DFT results

| compound | symmetry | system | functional | result |
|---|---|---|---|---|
| K2OsCl5Br | #107 | (001) plane strained biaxially by +3% | PBE | density of states within about 0.2 eV of the Fermi energy 0.645 states/eV per atom; electron spin polarization in an energy window around E_F -99.97 %; maximum atom-resolved spin moment 1.457 μ_B; energy difference ΔE with respect to the unstrained lattice 2.202 meV/atom; average in-plane normal stress (+ tensile, − compressive) 0.417 GPa |
| FeMnPdNi | #47 | - | MACE-MPA-0 (machine-learned potential) | atomic volume 13 Å³ per atom |